- CaMg$_{2}$Al$_{2}$Se$_{6}$ (P1): DFT-r2SCAN cell volume per atom 28 Å^3/atom
- Mg$_{2}$ZnAs$_{2}$ (P3m1), (0001) in-plane biaxial strain of -1.5%: DFT-r2SCAN E$_{strained}$ − E$_{unstrained}$ 4.542 meV atom⁻¹, half-trace of the in-plane stress tensor (compression negative) -2.466 GPa
- FeAu3 (I4/mmm): HISS lowest optical phonon frequency at Γ (imaginary shown as negative) 69.55 cm⁻¹
- Al$_{3}$B$_{3}$As$_{4}$Sb$_{2}$ (P3m1), (0001) in-plane biaxial strain of -1.5%: DFT-PBEsol E$_{strained}$ − E$_{unstrained}$ 4.474 meV atom⁻¹, half-trace of the in-plane stress tensor (compression negative) -2.396 GPa